First-principles data

* the reaction Ni(CH2CHCH2)(Cp)* → Ni(cyclo[CCHCHCHCH])(CH2CHCH2)* + H* on Al-terminated NiAl(100): optB88-vdW//rev-vdW-DF2 (remark: the same calculation in rev-vdW-DF2 missed its lab check) forward barrier E_a,fwd, referenced to the adsorbed reactant 1.18 eV, E_TS relative to the gas-phase reactant -2.61 eV
* the reaction AlH3(N(CH3)3)* → AlH3* + N(CH3)3* on Al-terminated D023-ZrAl3(110): rev-vdW-DF2 (remark: this method missed its lab check) forward barrier E_a,fwd, referenced to the adsorbed reactant 0.71 eV, E_TS relative to the gas-phase reactant -1.02 eV
* *CH3CH2CH2 → *CH3CH2CH + *H on the Si/Ti-terminated Ti5Si3(0001) facet: RPBE//rev-vdW-DF2 (remark: the program warned about an electronic state; the barrier may be too low, as DFT didn't follow the whole path) forward barrier E_a,fwd, referenced to the adsorbed reactant 1.12 eV
* surface reaction OCHCHCO_ads → OCCHCO_ads + H_ads on single-crystal Rh(100): RPBE//rev-vdW-DF2 forward barrier E_a,fwd, referenced to the adsorbed reactant 0.47 eV, E_TS relative to the gas-phase reactant -0.83 eV
* reaction Ir(acac)(CO)* → Ir(CO)* + acac* on Si-terminated IrSi(011) (axes b < a < c), acac: acetylacetonate: rev-vdW-DF2 (remark: this method missed its lab check; DFT didn't follow the whole path) forward barrier E_a,fwd, referenced to the adsorbed reactant 0.36 eV
* conversion of the ring species cyclo[C(CH3)CH2CH2CH2CH2]* to cyclo[C(CH3)CH2CH2CH2CH]* with release of H* onto Hf/N-terminated HfN(100): optB88-vdW//rev-vdW-DF2 (remark: the same calculation in rev-vdW-DF2 missed its lab check) forward barrier E_a,fwd, referenced to the adsorbed reactant 1.15 eV
* surface decomposition of Al(CH3)3Cl* to Al(CH3)3* + Cl* on the Al termination of θ-CuAl2(001): r2SCAN+rVV10//rev-vdW-DF2 (remark: the same calculation in rev-vdW-DF2 missed its lab check) forward barrier E_a,fwd, referenced to the adsorbed reactant 0.37 eV
* the reaction MoOF4* → MoF4* + O* on Mo(110) precovered with 10.7 Si per nm², 1.12 nm² cell: RPBE//rev-vdW-DF2 (remark: the path may rise further; only an estimate, as no saddle converged; further bonds break past the saddle) forward barrier E_a,fwd, referenced to the adsorbed reactant 0.35 eV, E_TS relative to the gas-phase reactant 0.12 eV